DFT results

## C₂CoHf₄ in Cmcm, orthorhombic
r²SCAN results
orbital-resolved DOS at EF for Hf 5d (eV⁻¹ per Hf atom): 0.40
orbital-resolved DOS at EF for Co 3d (eV⁻¹ per Co atom): 0.37
orbital-resolved DOS at EF for C 2p (eV⁻¹ per C atom): 0.083

## HfSi₄Ti in Amm2, orthorhombic
r²SCAN results
orbital-resolved DOS at EF for Hf 5d (eV⁻¹ per Hf atom): 0.27
orbital-resolved DOS at EF for Ti 3d (eV⁻¹ per Ti atom): 0.52
orbital-resolved DOS at EF for Si 3p (eV⁻¹ per Si atom): 0.065